First-principles data

Crystal & Theory & Remark & Density d [g/cc] \\
\hline
amorphous As34Ga24Se42 & r²SCAN+rVV10 & a learned potential made the glass & 4.74 \\
amorphous Sb24Ge10Se66 & r²SCAN+rVV10 & a learned potential made the glass & 4.83 \\